With HISS, we obtain for orthorhombic Au2K (space group Imma, no. 74) a computed Eg of 0.0 eV.
With r²SCAN+D3(BJ), we obtain for trigonal AlGa5P3As3 (space group P3m1, no. 156) a computed Eg of 1.4 eV.
With HSE06 hybrid DFT, we obtain for rhombohedral RuW4Ta2 (space group R-3m, no. 166) a computed Eg of 0.0 eV.
Calculations on trigonal MnW2S4Se2 (space group P3m1, no. 156) with PBEsol+DMFT (remark: not the ground state) yield a computed Eg of 0.0 eV.